DFT results

| compound | case | functional | remark | result |
|---|---|---|---|---|
| SnO2:Zr (P42/mnm, 3.12% of Sn sites, [Zr] = 8.6×10²⁰ cm⁻³) | regularly spaced neutral dopants, constrained to the pristine r2SCAN cell, no SO coupling | HSE06 on r2SCAN geometries | not checked against measurements | electron–dopant coupling strength (RMS matrix element × cell volume, Δk = 0.66 Å⁻¹, 1.28 eV from the CB edge) 73 eV Å³ |
| ZnO:In (P6₃mc) with [In] = 5.9×10²⁰ cm⁻³ (1.39% of Zn sites) | regularly spaced neutral dopants, constrained to the pristine r2SCAN cell, no SO coupling | r2SCAN meta-GGA | not checked against measurements | electron–dopant coupling strength (RMS matrix element × cell volume, Δk = 0.40 Å⁻¹, 0.54 eV from the CB edge) 140 eV Å³ |
| β-Ga2O3 (space group C2/m) doped with 3.2×10²¹ cm⁻³ Sn (8.33% substitution on the Ga sublattice) | neutral dopant in a periodic supercell, site coordinated by 6 O, undoped r2SCAN lattice parameters, Cs site symmetry, without SOC | LAK on r2SCAN geometries | not checked against measurements | electron–dopant coupling strength (RMS matrix element × cell volume, Δk = 0.87 Å⁻¹, 1.74 eV from the CB edge) 57 eV Å³ |
| InGaZnO4 (R3m) with Ca on 11.1% of the Zn sites (1.4×10²¹ cm⁻³) | crystal with Ga and Zn in separate layers, periodic array of neutral dopants, at the undoped r2SCAN lattice, no spin-orbit coupling | LAK on r2SCAN geometries | not checked against measurements | electron–dopant coupling strength (RMS matrix element × cell volume, Δk = 0.73 Å⁻¹, 1.51 eV from the CB edge) 21 eV Å³ |
| InGaZnO4 (R3m) with H on 6.25% of the O sites (3.1×10²¹ cm⁻³) | crystal with Ga and Zn in separate layers, periodic array of neutral dopants, site beside 1 Ga and 3 Zn, at the undoped r2SCAN lattice, no spin-orbit coupling | TASK on r2SCAN geometries | not checked against measurements | electron–dopant coupling strength (RMS matrix element × cell volume, Δk = 1.12 Å⁻¹, 2.69 eV from the CB edge) 140 eV Å³ |
| β-Ga2O3 (space group C2/m) doped with 3.2×10²¹ cm⁻³ In (8.33% substitution on the Ga sublattice) | uncharged dopants in a regular array, each next to 6 oxygen atoms, r2SCAN lattice as before doping, SOC ignored | r2SCAN meta-GGA | not checked against measurements | electron–dopant coupling strength (RMS matrix element × cell volume, Δk = 0.87 Å⁻¹, 1.74 eV from the CB edge) 17 eV Å³ |
| P42/mnm phase of SnO2 containing 1.7×10²¹ phosphorus atoms per cm³ in place of 6.25% of its tin atoms | regularly spaced neutral dopants, constrained to the pristine r2SCAN cell, no SO coupling | HSE06 on r2SCAN geometries | not checked against measurements | electron–dopant coupling strength (RMS matrix element × cell volume, Δk = 0.82 Å⁻¹, 1.90 eV from the CB edge) 3 eV Å³ |
| Si (Fd-3m) with Sn on 0.781% of the Si sites (3.9×10²⁰ cm⁻³) | periodic array of neutral dopants, at the undoped r2SCAN lattice, no spin-orbit coupling | r2SCAN meta-GGA | not checked against measurements | electron–dopant coupling strength (RMS matrix element × cell volume, Δk = 0.58 Å⁻¹, 0.04 eV from the CB edge) 10 eV Å³ |
| diamond-cubic Ge (Fd-3m) with 3.12% of its atoms replaced by As (1.4×10²¹ cm⁻³) | periodic dopants in the neutral charge state, undoped r2SCAN lattice vectors, spin-orbit effects omitted, bottom of the conduction band taken at L | r2SCAN meta-GGA | not checked against measurements | electron–dopant coupling strength (RMS matrix element × cell volume, Δk = 1.11 Å⁻¹, 0.03 eV from the CB edge) 60 eV Å³ |
| Si (Fd-3m) with As on 1.56% of the Si sites (7.7×10²⁰ cm⁻³) | periodic array of neutral dopants, at the undoped r2SCAN lattice, no spin-orbit coupling | LAK on r2SCAN geometries | not checked against measurements | electron–dopant coupling strength (RMS matrix element × cell volume, Δk = 0.58 Å⁻¹, 0.04 eV from the CB edge) 25 eV Å³ |
| Zn-site-doped ZnO (P63mc, [B]/([B]+[Zn]) = 2.78%, N_B = 1.2×10²¹ cm⁻³) | regularly spaced neutral dopants, constrained to the pristine r2SCAN cell, no SO coupling | r2SCAN meta-GGA | not checked against measurements | electron–dopant coupling strength (RMS matrix element × cell volume, Δk = 0.60 Å⁻¹, 1.05 eV from the CB edge) 45 eV Å³ |
| InGaZnO4 (R3m) with Lu on 25% of the In sites (3.1×10²¹ cm⁻³) | crystal with Ga and Zn in separate layers, periodic array of neutral dopants, at the undoped r2SCAN lattice, no spin-orbit coupling | r2SCAN meta-GGA | not checked against measurements | electron–dopant coupling strength (RMS matrix element × cell volume, Δk = 1.12 Å⁻¹, 2.69 eV from the CB edge) 11 eV Å³ |